## bare Si(111), with adatoms and rest atoms (2×2), one impact of a neutral 25 eV Ar atom, normal incidence, impact parameter 1.28 Å to Si (1.3 Å below the top) and 1.35 Å to another Si (1.8 Å below the top), slab at 0 K, depths below the host's highest atom, negative above it
r²SCAN molecular dynamics results
remark: one trajectory, not a mean
ΔE_pot at 330.2 fs: 10.94 eV
ΔE_pot at 540.2 fs: 7.40 eV

## amorphous InGaZnO4 cooled from the melt at 270 K/ps, Zn atom (bonded to 4 O; 3.36 Å from the defect) at an O vacancy with one H 4.0 Å away (charge -1; as H on metal; the missing O was bonded to 2 In and 1 Ga; the metals nearest to the vacant site are Zn at 1.7 Å, In at 2.0 Å, In at 2.5 Å, Zn at 3.0 Å and Ga at 3.5 Å)
r2SCAN results
remark: not checked against measurements; a learned potential made the glass; it may ionize in a larger cell; metals trap two of the electrons, and in HSE06 such forms are almost never as stable as charge +1; without the cell's charged background, about 0.2 eV higher per unit of positive charge; with the core hole its sign may differ
ΔE_B(Zn 1s, initial state) with respect to the pristine-film Zn average: -0.29 eV
change in the atom's initial-state Zn 1s binding energy on introducing the defect: -0.10 eV

## bare beta-Ga2O3(010), reaction GaCl3* + CH3CN(g) → GaCl3(CH3CN)* at a top Ga atom (originally bonded to 3 O), simulation cell with a 1.37 nm² cross-section parallel to the surface
RPBE//r²SCAN+rVV10 results
remark: not checked against measurements; a state may be metastable; the surface is metastable, as it has a lower form
energy change on ligand uptake: 0.06 eV

## interstitial H near the GeO2/Ge(001) interface, 0.1 Å into the Ge from interface 2, bonded to 1 O at charge +1, bonded to 1 O at charge -1
HISS results
remark: one site in one model; the H stays a proton, with its electrons on the stack's own atoms; the same calculation in HSE06 missed its lab check
U_eff = E(q+1) + E(q−1) − 2E(q) at q = 0: -0.71 eV

## zinc blende GaN with Be on 25% of the cation sites and Hf on 25% of the cation sites, stress-free, one quasi-random Ga24Be12Hf12N48 cell
r²SCAN+rVV10 results
remark: not checked against measurements
relative energy (wurtzite phase = 0): 75.0 meV per formula unit

## bare Mo(110) surface, Si atom (bonded to 3 H and N, and to 2 Mo of the surface) of intact adsorbed SiH3(NMe2), surface coverage 0.89 nm⁻²
RPBE ΔSCF on r²SCAN+rVV10 geometries results
remark: not checked against measurements; at best metastable, as a reacted form is lower
core-level Si 2p3/2 binding-energy shift (relative to Si bonded to 3 H and N in gaseous SiH3(NMe2), after adding the adsorbate-free surface's work function): -1.87 eV

## magnesium oxide MgO, substitutional Hg on the Mg site, net magnetization 0 μB (q = 0), 1 μB (q = -1)
DD-r²SCAN results
mass-weighted structural difference ΔQ = (Σ m_i ΔR_i²)^½ between charge states 0 and -1: 1.26 amu^½ Å
largest shift in atomic position between the relaxed 0 and -1 charge states: 0.10 Å

## monoclinic HfO2 in P21/c, B on Hf's site, charge -1, B relaxed off the site, like an interstitial beside a vacancy
r²SCAN + T-matrix results
remark: not checked against measurements; the defect's scattering is probably a little low; a charged defect's resonance can depend on the cell's size; the host's anharmonic force constants fit less well than usual
lowest frequency of resonant phonon scattering, identified from phase shifts, sharp or broad: 4.4 THz

## LiNbO3-type LiO3Ta, interstitial Ti atom
DD-RSH-CAM results
remark: a lower state may be missing; the guest may have taken a host atom's site; less sure for a partly filled d or f shell; this method missed its lab check
E_c − ε(3+/1+): 0.77 eV
E_c − ε(1+/0): 0.59 eV

## gaseous Ge(hmds), name: (bis(trimethylsilyl)amido)germanium
G0W0@ωB97X-D3(BJ)//ωB97X-D3(BJ) results
remark: not checked against measurements
binding energy of the occupied level numbered 7 from the HOMO, degenerate sets counted once: 11.4 eV
binding energy of the occupied level numbered 8 from the HOMO, degenerate sets counted once: 11.6 eV
binding energy of the occupied level numbered 9 from the HOMO, degenerate sets counted once: 11.9 eV
binding energy of the occupied level numbered 10 from the HOMO, degenerate sets counted once: 13.5 eV
binding energy of the occupied level numbered 11 from the HOMO, degenerate sets counted once: 13.8 eV
binding energy of the occupied level numbered 12 from the HOMO, degenerate sets counted once: 14.2 eV

## gallium nitride GaN, N-In pair (N_i–In_Ga), net magnetization 1 μB (q = +2), 2 μB (q = +1)
HSE06 results
remark: the pair isn't bound at some charges
ε(2+/1+) − E_v: 0.43 eV
E_c − ε(2+/1+): 2.78 eV

## amorphous In-Ga-Zn oxide (In:Ga:Zn = 1:4:1), Ga atom (bonded to 4 O; 3.74 Å from the defect) at an O vacancy (charge +2; the missing O was bonded to 2 Ga and 1 Zn; nearest metals Zn at 2.0 Å, Ga at 2.3 Å, Ga at 2.6 Å, In at 3.0 Å and Ga at 3.7 Å)
LAK on r²SCAN geometries results
remark: such values missed their lab check; a learned potential made the glass; includes a lasting rearrangement of the glass
⁷¹Ga quadrupole coupling constant (C_Q): 27.2 MHz